compound & case & method & remark & thermochemical threshold E_th(0 K) [eV] \\
\hline
gas-phase dissociative electron attachment e⁻ + HfH(iPr)3 → Hf(iPr)3⁻ + H & - & PBE0-D3(BJ)//ωB97X-D3(BJ) & not checked against measurements & 3.09 \\
gas-phase ion-pair formation e⁻ + GaMe2(iBu) → GaMe(iBu)⁺ + CH3⁻ + e⁻ & - & r2SCAN-D4//ωB97X-D3(BJ) & not checked against measurements & 8.81 \\
Br⁻ + RuCl₂Br⁺ ion-pair channel of gas-phase RuCl₂Br₂ under electron impact & - & r2SCAN-D4//ωB97X-D3(BJ) & not checked against measurements; a ground state's spin is unsure & 7.94 \\
Cl⁻ + CH₂Cl⁺ ion-pair channel of gas-phase CH₂Cl₂ under electron impact & - & CCSD(T)//ωB97X-D3(BJ) & not checked against measurements & 8.49 \\
the gas-phase ion-pair formation e⁻ + Si(OH)2 → Si(OH)⁺ + OH⁻ + e⁻ & - & B2GP-PLYP-D3(BJ)//ωB97X-D3(BJ) & not checked against measurements & 10.17 \\
the gas-phase dissociative ionization e⁻ + Hdmamp → CH2NMe2 + (CH3)2COH⁺ + 2 e⁻ & parent molecule: 1-dimethylamino-2-methyl-2-propanol & PBE0-D3(BJ)//ωB97X-D3(BJ) & - & 9.17 \\
gas-phase electron-impact dissociative ionization IrOBr₂ + e⁻ → Br⁺ + IrOBr + 2e⁻ & - & B2GP-PLYP-D3(BJ)//ωB97X-D3(BJ) & not checked against measurements; includes a large, rough spin-orbit shift & 14.26 \\
the gas-phase dissociative electron attachment e⁻ + TiCl2(NH2) → TiCl(NH2)⁻ + Cl & - & PBE0-D3(BJ)//ωB97X-D3(BJ) & not checked against measurements & 4.13 \\
gas-phase dissociative electron attachment e⁻ + Si(O)MeF → SiMeF + O⁻ & - & PBE0-D3(BJ)//ωB97X-D3(BJ) & not checked against measurements & 4.74 \\
H⁻ + CI⁺ ion-pair channel of gas-phase CHI under electron impact & - & ωB97M-V//ωB97X-D3(BJ) & not checked against measurements; a ground state's spin is unsure & 11.30 \\
gas-phase dissociative electron attachment e⁻ + GeMe(CF3) → GeMe⁻ + CF3 & - & ωB97M-V//ωB97X-D3(BJ) & not checked against measurements & 2.14 \\
the gas-phase dissociative electron attachment e⁻ + IrH(CO)2 → Ir(CO)2 + H⁻ & - & PBE0-D3(BJ)//ωB97X-D3(BJ) & not checked against measurements; includes a large, rough spin-orbit shift & 2.18 \\
electron-induced cleavage of a free WO(NH₂) molecule into neutral WO, the NH₂⁺ fragment ion and 2 outgoing electrons & - & r2SCAN-D4//ωB97X-D3(BJ) & not checked against measurements; a ground state's spin is unsure & 15.33 \\
gas-phase dissociative electron attachment e⁻ + GaMe(CF3) → Ga(CF3) + CH3⁻ & - & B2GP-PLYP-D3(BJ)//ωB97X-D3(BJ) & not checked against measurements & 1.33 \\
the gas-phase dissociative electron attachment e⁻ + InHF → InF + H⁻ & - & ωB97M-V//ωB97X-D3(BJ) & not checked against measurements & -0.05 \\
gas-phase dissociative ionization e⁻ + AlH(nPr) → AlH⁺ + nPr + 2 e⁻ & - & r2SCAN-D4//ωB97X-D3(BJ) & not checked against measurements & 9.88 \\